Computed values

Calculations on Al3AgIrCo in I4/mmm, no. 139 with PET-OMat-S (machine-learned potential) yield a bulk modulus B0 of 140 GPa.

With HSE06+D3, we obtain for Sb2Se2Te in R-3m (+2% uniaxial strain along [0001]) a unit cell dimension a of 4.080 Å, a cell length c of 30.29 Å, a ρ_calc of 6.036 g/cm³, a ⟨dNN⟩ of 2.856 Å, a minimum first-shell distance around Te of 3.129 Å and a longest Te–neighbour distance in the first coordination sphere of 3.129 Å. Experimentally, unstrained Sb2Se2Te (tetradymite type, R-3m) has a = 4.115 Å.

With HSE06 hybrid DFT, we obtain for V2MgP2O10 in C2/m, no. 12 an average volume per atom of 11.7 A^3/atom.

With SevenNet-l3i5 (machine-learned potential), we obtain for LiUO3 in R-3c a bulk modulus B0 of 118 GPa.

With MACE-MPA-0 (machine-learned potential), we obtain for InFe4Ti in F-43m, no. 216 (+0.8% biaxial strain in the (111) plane) an energy difference ΔE with respect to the unstrained lattice of 1.473 meV/atom and a mean in-plane stress σ∥ (positive = tensile) of 2.147 GPa.

With PET-OMat-S (machine-learned potential), we obtain for FeLuSi in Pnma, no. 62 a lowest q = 0 optical phonon frequency ν_opt (minus sign if imaginary) of 89.98 1/cm.

Calculations on C16H22O8 in P-1, no. 2 (at 3 GPa) with rVV10 (remark: doubtful: two programs disagree under rVV10) yield a hole conductivity effective mass (directional harmonic mean) of 2.058 m₀.

With TM, we obtain for Al5Ir2Co2Rh in P4/mmm, no. 123 a net spin moment of 0.07 μB per atom.

With PET-OMat-S (machine-learned potential), we obtain for Cr3V2 in I4/mmm, no. 139 a G_VRH of 64.88 GPa, a Hill-averaged Young's modulus of 176.7 GPa, a second-order elastic constant C11 of 376.9 GPa, a second-order elastic constant C12 of 132.3 GPa, a second-order elastic constant C13 of 132.3 GPa and a second-order elastic constant C33 of 371.8 GPa.

With DFT-LDA, we obtain for Pb7Bi2 in P-31m (-2.4% biaxial strain in the (0001) plane) an average volume per atom of 28.3 A^3/atom.

With r2SCAN meta-GGA, we obtain for Pt2Co3Rh in Pmm2 a net spin moment of 1.32 μB per atom.

Calculations on tungsten trioxide (WO3) in P21/c, no. 14 with DFT (PBEsol) yield a formation energy from the elements of -2.19 eV per atom. Measurements on WO3 (monoclinic, P21/c) find a formation enthalpy of -842.7 kJ/mol (298 K).